Re4S3Se5 [P3m1] / SCAN+rVV10 / density of states within about 0.4 eV of the Fermi level 0.750 states/eV per atom
Fe5Si [C2/m] / N12 / density of states within about 0.4 eV of the Fermi level 0.915 states/eV per atom / spin polarisation near the Fermi level -1.89 % / largest spin moment on one atom 2.278 μB
GaIn2Au3O6 [C2/m, no. 12] / LDA / density of states within about 0.4 eV of the Fermi level 0.165 states/eV per atom
AlAu4 [I4/m, no. 87] / r²SCAN / density of states within about 0.4 eV of the Fermi level 0.270 states/eV per atom
ZnMg2Cu3Ir6 [Cmm2, no. 35] / SOGGA / density of states within about 0.4 eV of the Fermi level 0.714 states/eV per atom / energy of mixing from Ir2CuZn and Ir2CuMg in the P4mm structure -7.734 meV/atom
1T-NbTe2 [P-3m1, no. 164] / HSEsol / density of states within about 0.4 eV of the Fermi level 0.511 states/eV per atom
Al6IrNiRh4 [I4/mmm, no. 139] / TPSS / density of states within about 0.4 eV of the Fermi level 0.390 states/eV per atom
La3AsP [C2/m, no. 12] / PBEsol / density of states within about 0.4 eV of the Fermi level 0.864 states/eV per atom / highest zone-centre vibration of the computed cell 258.4 cm⁻¹ / energy of mixing from La3P2 and La3As2 in the P-3m1 structure 2.561 meV/atom
Bi2Ti4Sb5As [Amm2, no. 38], -2.4% biaxial strain in the (010) plane / PBEsol / density of states within about 0.4 eV of the Fermi level 0.437 states/eV per atom / energy relative to the unstrained cell 16.01 meV/atom / mean in-plane stress, positive in tension -5.210 GPa
NiCo2RuSi8 [P4/mmm, no. 123], +2% biaxial strain in the (001) plane / rSCAN / density of states within about 0.4 eV of the Fermi level 0.352 states/eV per atom
RuCr [Pm-3m, no. 221] / r²SCAN / density of states within about 0.4 eV of the Fermi level 1.265 states/eV per atom / spin polarisation near the Fermi level 85.24 % / highest zone-centre vibration of the computed cell 244.7 cm⁻¹ / largest spin moment on one atom 2.538 μB
Cu2GeSeTe2 [Cm, no. 8] / HSE06 / density of states within about 0.4 eV of the Fermi level 0.147 states/eV per atom
Zr3PdAu5Al3 [Imm2] / HSEsol+SOC / density of states within about 0.4 eV of the Fermi level 0.240 states/eV per atom
Zr3O2S [P6_3/mmc, no. 194] / r²SCAN / density of states within about 0.4 eV of the Fermi level 0.481 states/eV per atom
PtMn [P4/mmm] / HSEsol / density of states within about 0.4 eV of the Fermi level 0.248 states/eV per atom / largest spin moment on one atom 4.348 μB; vs lab value: ordered moment = 4.3 μB (tetragonal, for Mn, 290 K)
Y6Ge3Se2S [C2/m], +0.75% biaxial strain in the (001) plane / r²SCAN / density of states within about 0.4 eV of the Fermi level 0.206 states/eV per atom / energy relative to the unstrained cell 1.124 meV/atom / mean in-plane stress, positive in tension 1.022 GPa